{"compound": "ferroselite (FeSe2)", "system": "neutral Fe vacancy (V_Fe), 24-site supercell, μ_Se at the Se-rich limit", "method": "MACE-MPA-0 (machine-learned potential)", "defect formation enthalpy ΔH_f [eV]": 0.2}
{"compound": "C49 TiSi2", "space_group": "No. 63", "system": "neutral Si vacancy (V_Si) (8-fold site), 30-site supercell, μ_Ti at the Ti-rich limit", "method": "PBE", "remark": "doubtful: it includes the strain energy of another functional's geometry", "defect formation enthalpy ΔH_f [eV]": 0.3}
{"compound": "Mo4S3Se3Te2", "space_group": "Pm", "system": "neutral Te vacancy (site 1 of 2), 24-atom cell, from the pure elements", "method": "PBE+D3(BJ)", "defect formation enthalpy ΔH_f [eV]": 2.1}
{"compound": "In1 N3 Sc1 Y1", "space_group": "No. 156", "system": "neutral Sc antisite on the In site (Sc_In), 24-atom simulation cell, with respect to the elemental phases", "method": "LDA", "remark": "doubtful: it includes the strain energy of another functional's geometry", "defect formation enthalpy ΔH_f [eV]": -4.1}
{"compound": "Ti5CN4", "space_group": "C2/m", "system": "neutral C-on-N antisite (site 2 of 2), 30-atom cell, from the pure elements", "method": "PET-OMAD-S (machine-learned potential)", "defect formation enthalpy ΔH_f [eV]": 1.8}
{"compound": "In1 Sb1 Te3", "space_group": "No. 160", "system": "neutral Sb interstitial (Sb_i), 35-atom simulation cell, with respect to the elemental phases", "method": "PET-OMAD-S (machine-learned potential)", "remark": "doubtful: it includes the strain energy of another functional's geometry", "defect formation enthalpy ΔH_f [eV]": 1.2}
{"compound": "Ge4 Ni1 Ru1", "space_group": "No. 166", "system": "neutral Ni vacancy (V_Ni), 24-atom simulation cell, with respect to the elemental phases", "method": "PBE", "defect formation enthalpy ΔH_f [eV]": 1.4}
{"compound": "O1 S1 Th1", "space_group": "No. 129", "system": "neutral Cu interstitial defect (Cu_i), 24-atom simulation cell, with respect to the elemental phases", "method": "r2SCAN+D3(BJ)-ATM", "defect formation enthalpy ΔH_f [eV]": 2.2}
{"compound": "Ba2 O6 Sn1 Zr1", "space_group": "No. 123", "system": "neutral O vacancy (V_O) (next to 2 Sn), 30-atom simulation cell, with respect to the elemental phases", "method": "PBEsol", "defect formation enthalpy ΔH_f [eV]": 4.5}
{"compound": "Fe1 Ga2 Hf6", "space_group": "No. 189", "system": "neutral Fe antisite on the Hf site (Fe_Hf) (13-fold site), 27-atom simulation cell, with respect to the elemental phases", "method": "AM05", "remark": "doubtful: it includes the strain energy of another functional's geometry", "defect formation enthalpy ΔH_f [eV]": 1.5}
{"compound": "In3 N1 P1 Sb1", "space_group": "No. 156", "system": "neutral P vacancy (V_P), 24-atom simulation cell, with respect to the elemental phases", "method": "PBEsol", "defect formation enthalpy ΔH_f [eV]": 1.3}
{"compound": "rhombohedral Bi", "space_group": "R-3m", "system": "neutral Bi vacancy, 32-atom cell, from the pure elements", "experiment": "Bi (rhombohedral, R-3m): vacancy formation energy = 0.35 eV", "method": "SevenNet-l3i5 (machine-learned potential)", "defect formation enthalpy ΔH_f [eV]": 0.9}